Simulation summary

ZnCoPdO4 (Imma) was studied in r²SCAN+U, where its electron density of states mass equals 0.45 m_e, its effective density of conduction states at 300 K equals 7.6e+18 per cm³, its distance to the next conduction band of its spin equals 0.08 eV, its hole mass equals 5.1 m_e, its hole density of states mass equals 6.6 m_e and its effective density of valence states at 300 K equals 4.2e+20 per cm³.